Simulation summary

LDA run on trigonal VMoSeTe3 in P3m1, trigonal, at the lattice parameters of WMoSeTe3 finished: net magnetic moment = 0.11 μB/atom
r2SCAN run on MgFe4Ag3O8 in C2/m finished: net magnetic moment = 0.56 μB/atom
PBEsol run on rhombohedral FeIr intermetallic in R-3m, rhombohedral, -3% biaxial strain parallel to (0001) finished: net magnetic moment = 0.00 μB/atom
PBEsol run on CuMnP in P4/nmm, +2.4% uniaxial strain along [100] finished: net magnetic moment = 0.00 μB/atom
PBE run on half-Heusler MnAuSb, at the lattice parameters of MnPtSb finished: net magnetic moment = 1.50 μB/atom
PBEsol run on orthorhombic NbMo3O8 (niobium molybdenum oxide) in C222, orthorhombic (remark: doubtful: the run may have ended in a false, metastable or unconverged electronic or spin state) finished: net magnetic moment = 0.32 μB/atom
r2SCAN run on Mg2FeNb2O8 in C2/c finished: net magnetic moment = 0.31 μB/atom
r2SCAN run on tetragonal LuPrSn6 intermetallic in P4/mmm, tetragonal finished: net magnetic moment = 0.32 μB/atom